Crystal & Space group & Case & Method & Remark & Result \\
\hline
wurtzite AlN & P6$_{3}$mc, #186 & point defect Os$_{\mathrm{Al}}$, μ$_{tot}$(q = +1) = 0 μB, μ$_{tot}$(q = 0) = 1 μB & r2SCAN & from an extrapolated curve; such barriers missed their lab check, and real ones can be far lower & height of the crossing point above the initial-state minimum in the configuration coordinate diagram, electron capture at q = +1 0.85 eV \\
second transition state in the aqueous cleavage of the Si-N bond of Si(OSi(OH)3)(OH)2-NHSiH3 (a cluster model of nitride with silica on it) by HF2⁻ with NH4⁺ & - & 3 further explicit waters, etchant at 1 mol/L, its parts already together, associative path; at this point: Si-N breaks & B3LYP-D4/C-PCM & - & r(Si–N_leaving) 2.436 Å; magnitude of the imaginary vibrational frequency 178 cm⁻¹ \\